DFT results

When rock-salt BaS in Fm-3m (+0.8% biaxial strain in the (001) plane) is calculated with PBE+D3(BJ), the energy relative to the unstrained cell is 1.493 meV/atom and the mean in-plane stress, positive in tension is 0.880 GPa. When MgZnO2 in No. 123 (+1.2% (001) biaxial strain) is calculated with PET-OMat-S (machine-learned potential), the energy relative to the unstrained cell is 2.023 meV/atom and the mean in-plane stress, positive in tension is 2.626 GPa. We ran PET-OMat-S+D3(BJ) (machine-learned potential) on GaAlO3 in R3m (+0.5% biaxial strain in the (0001) plane) and found that its energy relative to the unstrained cell is 0.489 meV/atom and its mean in-plane stress, positive in tension is 1.413 GPa. We ran TPSS on GaBNP in No. 156 (+3.6% (0001) biaxial strain) and found that its energy relative to the unstrained cell is 34.95 meV/atom and its mean in-plane stress, positive in tension is 12.48 GPa. We ran Tersoff (force field) on 3C-SiC in F-43m (-0.5% biaxial strain in the (001) plane) and found that its energy relative to the unstrained cell is 0.683 meV/atom and its mean in-plane stress, positive in tension is -2.124 GPa. We ran PBEsol on InAlSb2 in No. 115 (-2.25% biaxial strain parallel to (001), zero out-of-plane strain) and found that its energy relative to the unstrained cell is 11.56 meV/atom and its mean in-plane stress, positive in tension is -2.712 GPa. We ran PBEsol on NiSi3P4 in I-42m (-4.5% biaxial strain in the (001) plane) and found that its energy relative to the unstrained cell is 41.26 meV/atom and its mean in-plane stress, positive in tension is -8.698 GPa. We ran PET-MAD-S 1.6 (machine-learned potential) on RbN3 (rubidium azide) in No. 123 (-1.5% (100) biaxial strain) and found that its energy relative to the unstrained cell is 1.407 meV/atom and its mean in-plane stress, positive in tension is -0.830 GPa. We ran PET-OMat-S (machine-learned potential) on KF (potassium fluoride) in No. 225 (+3% biaxial strain parallel to (001), zero out-of-plane strain) and found that its energy relative to the unstrained cell is 7.334 meV/atom and its mean in-plane stress, positive in tension is 1.780 GPa. When rock salt yttrium monosulphide in No. 225 (+0.8% (001) biaxial strain) is calculated with PET-OMAD-S (machine-learned potential), the energy relative to the unstrained cell is 2.028 meV/atom and the mean in-plane stress, positive in tension is 1.959 GPa. We ran PET-OMat-S (machine-learned potential) on InN (indium mononitride) (-1.6% (0001) biaxial strain) and found that its energy relative to the unstrained cell is 6.187 meV/atom and its mean in-plane stress, positive in tension is -3.990 GPa. We ran RPBE on MgCdS2 in No. 156 (under uniaxial strain of +3% in the [0001] direction) and found that its energy relative to the unstrained cell is 4.332 meV/atom and its uniaxial stress, positive in tension is 1.884 GPa. We ran GFN1-xTB (tight binding) on SiGe in No. 187 (-3.6% (10-10) biaxial strain) and found that its energy relative to the unstrained cell is 28.66 meV/atom and its mean in-plane stress, positive in tension is -5.512 GPa. When AlBN2 in P-4m2 (+1% biaxial strain in the (110) plane) is calculated with PET-OMAD-S (machine-learned potential), the energy relative to the unstrained cell is 2.226 meV/atom and the mean in-plane stress, positive in tension is 4.328 GPa. We ran PET-OMat-S (machine-learned potential) on half-Heusler ScNiSb in F-43m (-0.5% biaxial strain in the (111) plane) and found that its energy relative to the unstrained cell is 0.645 meV/atom and its mean in-plane stress, positive in tension is -1.110 GPa. When zinc-blende BeSe in F-43m (-0.75% uniaxial strain along [111]) is calculated with PET-OMAD-S+D3(BJ) (machine-learned potential), the energy relative to the unstrained cell is 0.496 meV/atom and the uniaxial stress, positive in tension is -1.258 GPa. We ran PBEsol on InAlO3 in No. 160 (+2.4% biaxial strain parallel to (0001), zero out-of-plane strain) and found that its energy relative to the unstrained cell is 16.07 meV/atom and its mean in-plane stress, positive in tension is 9.881 GPa. When InP (indium monophosphide) (under uniaxial strain of +2.4% in the [110] direction) is calculated with Vashishta (force field), the energy relative to the unstrained cell is 3.632 meV/atom and the uniaxial stress, positive in tension is 1.903 GPa. We ran vdW-DF-cx on ZnO (zinc monoxide) (under uniaxial strain of +1.5% in the [0001] direction) and found that its energy relative to the unstrained cell is 1.093 meV/atom and its uniaxial stress, positive in tension is 2.188 GPa. We ran SCAN on HfSiC2 in R3m (-2.4% biaxial strain in the (0001) plane) and found that its energy relative to the unstrained cell is 17.51 meV/atom and its mean in-plane stress, positive in tension is -9.233 GPa. We ran PET-OMat-S (machine-learned potential) on YAlN2 in No. 156 (+1% (0001) biaxial strain) and found that its energy relative to the unstrained cell is 1.454 meV/atom and its mean in-plane stress, positive in tension is 1.606 GPa. We ran PBEsol on rock salt sodium fluoride in No. 225 (-0.5% (001) biaxial strain) and found that its energy relative to the unstrained cell is 0.264 meV/atom and its mean in-plane stress, positive in tension is -0.600 GPa. When rhombohedral Sb in R-3m (+1% uniaxial strain along [1-100]) is calculated with MACE-MPA-0 (machine-learned potential) (remark: doubtful: it relaxed to a cell whose proportions differ from the given one's by over 8%), the energy relative to the unstrained cell is 0.460 meV/atom and the uniaxial stress, positive in tension is 0.445 GPa. When CdTe (cadmium(II) telluride) (+2.4% (001) biaxial strain) is calculated with Stillinger-Weber (force field), the energy relative to the unstrained cell is 5.538 meV/atom and the mean in-plane stress, positive in tension is 1.049 GPa.